DFT results

Task: estimate the r2SCAN meta-GGA result for Ag2MgSiTe4 [I-42m].
Answer: average volume per atom 31.3 Å^3/atom

Task: estimate the r2SCAN meta-GGA result for Cu2InAlO4 [P-3m1, no. 164].
Answer: average volume per atom 11.8 Å^3/atom

Task: estimate the r2SCAN meta-GGA result for Ca3ZnO4 [P4/mmm, no. 123].
Answer: average volume per atom 12.8 Å^3/atom

Task: estimate the r2SCAN meta-GGA result for LaEr2Si4 [Immm, no. 71].
Answer: average volume per atom 21.1 Å^3/atom

Task: estimate the r2SCAN meta-GGA result for In5P3Te3 [Cm, no. 8].
Answer: average volume per atom 30.4 Å^3/atom

Task: estimate the r2SCAN meta-GGA result for ScAsS [Pnma, no. 62].
Answer: average volume per atom 18.2 Å^3/atom

Task: estimate the r2SCAN+U result for Na4NiSb2O8 [P2_1/c, no. 14].
Answer: average volume per atom 15.9 Å^3/atom

Q: What does r2SCAN meta-GGA give for Mg2Zr2Ti [I4/mmm, no. 139]?
A: The average volume per atom is 21.7 Å^3/atom.

Q: What does r2SCAN meta-GGA give for Hf2Ge [I4/mcm]?
A: The average volume per atom is 19.2 Å^3/atom.

Q: What does r2SCAN meta-GGA give for FeCo7 [Im-3m, no. 229]?
A: The average volume per atom is 11.1 Å^3/atom.

Q: What does rev-vdW-DF2 give for Pd3Ag5 [R-3m, no. 166]?
A: The average volume per atom is 16.3 Å^3/atom.

Q: What does r2SCAN+rVV10 give for PuBi2 [Cmcm, no. 63]?
A: The average volume per atom is 29.6 Å^3/atom.

Task: estimate the r2SCAN+rVV10 result for K2SnTe5 [I4/mcm, no. 140].
Answer: average volume per atom 34.4 Å^3/atom

Task: estimate the r2SCAN+U result for Cu2CoSiO5 [C2/m, no. 12].
Answer: average volume per atom 11.4 Å^3/atom

Task: estimate the r2SCAN+rVV10 result for BiSc3Te2 [P-3m1, no. 164].
Answer: average volume per atom 25.7 Å^3/atom

Task: estimate the r2SCAN meta-GGA result for CaGdAl4 [F-43m, no. 216].
Answer: average volume per atom 20.7 Å^3/atom